Computed values

According to r2SCAN, Zn<sub>2</sub>AcPAsN<sub>3</sub> (space group No. 8) (remark: doubtful: the cell and its end members may not have kept one structure) has an enthalpy of mixing ΔH<sub>mix</sub> from the I-42m end members AcZn<sub>2</sub>PN<sub>4</sub> and AcZn<sub>2</sub>PAs<sub>4</sub> of 34.50 meV per atom.